We ran r²SCAN on a P_i center in Zr2TaC3 [#139] (remark: with one C atom pushed out of its site, with the framework broken) and found that its binding energy for single-P insertion is -4.26 eV.

When a neutral O vacancy in SrZnO2 [Pnma] is calculated with r²SCAN, the change in net magnetic moment per vacancy is 0.00 Bohr magnetons.